Calculated properties

- Ru2MnTa (#123): r²SCAN-L density of states N(E) averaged over approximately EF ± 0.2 eV 0.489 states/eV per atom, average electron speed at the Fermi level 3.600 10⁵ m/s, near-EF spin polarization 61.58 %, maximum atom-resolved spin moment 3.528 Bohr magnetons
- Mo4N3 (#166): PBEsol density of states N(E) averaged over approximately EF ± 0.2 eV 0.624 states/eV per atom
- AgPt (#187): WC density of states N(E) averaged over approximately EF ± 0.2 eV 0.417 states/eV per atom, average electron speed at the Fermi level 8.425 10⁵ m/s
- La2Mg (#63), +1% biaxial strain in (001), no Poisson relaxation: HSE06 density of states N(E) averaged over approximately EF ± 0.2 eV 1.005 states/eV per atom, strain energy 1.751 meV per atom, average in-plane stress (tensile positive) 0.735 GPa
- AlCu2Ni (#123): PBEsol+SOC density of states N(E) averaged over approximately EF ± 0.2 eV 0.475 states/eV per atom, average electron speed at the Fermi level 5.356 10⁵ m/s
- CoCu2In2 (P3m1): r²SCAN density of states N(E) averaged over approximately EF ± 0.2 eV 0.385 states/eV per atom, near-EF spin polarization -28.57 %, maximum atom-resolved spin moment 1.545 Bohr magnetons
- ordered BaIn0.5Ga1.5 (#8): PBEsol density of states N(E) averaged over approximately EF ± 0.2 eV 0.176 states/eV per atom, arithmetic mean of the Voigt and Reuss shear moduli 28.73 GPa, E_VRH 68.83 GPa, direction-averaged Drude plasma frequency 2.595 eV, direction-averaged ρλ 45.16 10⁻¹⁶ Ω m², Voigt-Reuss-Hill Poisson ratio ν_VRH 0.198
- GaZn2Ti3 (#123), (001)-plane biaxial strain: -0.75%: WC+SOC density of states N(E) averaged over approximately EF ± 0.2 eV 0.968 states/eV per atom